Simulation summary

rev-vdW-DF2 run on atomic Al adsorbed on Al/Rh-terminated RhAl(110) precovered with 8.9 O per nm², 1.01 nm² cell (remark: this method missed its lab check on clean surfaces; the surface itself rearranges; may include a further rebuilding of the surface) finished: E_form relative to bulk Al = -2.29 eV, change in E_ads with respect to the pristine surface (positive = less strongly bound) = -1.69 eV